Computed values

| formula | symmetry | system | functional | remark | result |
|---|---|---|---|---|---|
| monoclinic HfO2 | P2_1/c | interstitial C atom | DFT (r2SCAN) | - | Q_Bader(C), q = +4 2.27 e; Q_Bader(C), q = +2 1.17 e; Q_Bader(C), q = +1 0.54 e; Q_Bader(C), q = 0 -0.04 e |
| Zn2SnO4 | P4122 | C on Zn's site, on the 4a site with 6 O neighbours at a mean 2.13 Å | DFT (r2SCAN) | - | Q_Bader(C), q = +2 2.30 e |
| fluorite CaF2 | - | interstitial C atom | DFT (r2SCAN) | the guest may have taken a host atom's site | Q_Bader(C), q = +4 2.65 e |
| zinc-blende CdS | F-43m | C replacing S | DFT (r2SCAN) | - | Q_Bader(C), q = 0 -0.90 e; Q_Bader(C), q = -1 -1.07 e; Q_Bader(C), q = -2 -1.21 e |
| 2H-WS2 | - | interstitial C atom | r2SCAN+rVV10 | this charge state isn't settled | Q_Bader(C), q = 0 -1.13 e |